{"compound": "indium tantalate (InTaO₄)", "space_group": "C2/m, monoclinic", "method": "BEEF-vdW", "formation energy [eV/atom]": -2.36}
{"compound": "scandium(III) sulfide (Sc₂S₃)", "space_group": "R3̄, rhombohedral", "method": "r2SCAN+rVV10", "volume [Å³/atom]": 21.5}
{"compound": "SrNiSi", "space_group": "P4/nmm, tetragonal", "method": "r2SCAN", "volume [Å³/atom]": 23.5}
{"compound": "InCu", "space_group": "P6₃/mmc, hexagonal", "method": "HSE03", "density of states within about 0.2 eV of the Fermi level [states/eV per atom]": 0.382, "mean Fermi velocity [10⁵ m/s]": 12.07}